Formula; Space group; System; Functional; Remark; Average electron effective mass [mₑ]
tetragonal CsAgBr2; P4/nmm; -; HSE12s; -; 0.30
trigonal Ba3SrNb2O9; P-3m1; shear strain of +6.75% between the [0001] and [11-20] directions; r²SCAN; doubtful; 0.86
rhombohedral InGa2B2P5; R3m; -; r²SCAN; doubtful; 0.32
C18H16N2O4; P-1; at 1.5 GPa; HISS; doubtful; 2.62
cubic SrPtF6; Fm-3m; biaxially strained by +3% in the (001) plane; PBEsol; doubtful; 1.69
triclinic C4H12F4O2Se2Sn2; P-1; -2.4% [100] uniaxial strain; r2SCAN+D3(BJ)-ATM; -; 1.41
triclinic C11H20N2Se3; P1; -; rVV10; doubtful; 3.52
GaVO4; Cmcm; on the lattice of AlVO4; HSE06; doubtful; 2.55